First-principles data

a regular Hf atom (as a self-trapping site) near the interface of amorphous HfO2 on amorphous In3GaZn2O8 (2.4 Å into the amorphous HfO2 from interface 1, at a site bonded to 6 O) was studied in TASK (remark: one site in one model; one charge is only metastable; the glass itself may hold the carrier; includes a wider rearrangement of the stack; involves a charge at which the stack's own anions bond to each other; not converged with the cell's size; the same calculation in HSE06 missed its lab check), where its +2/0 CTL referenced to the VBM of amorphous In$_3$GaZn$_2$O$_8$ equals -0.60 eV.

near-interface N_O in an a-Al$_2$O$_3$/a-In$_3$GaZn$_2$O$_8$ stack (0.1 Å into the amorphous In3GaZn2O8 from interface 1) was studied in r2SCAN (remark: one site in one model; one charge is only metastable; the glass itself may hold the carrier; includes a wider rearrangement of the stack; an unsure charge correction; its depth differs with its charge; the same calculation in HSE06 missed its lab check), where its +3/+2 CTL referenced to the VBM of amorphous In$_3$GaZn$_2$O$_8$ equals 1.47 eV.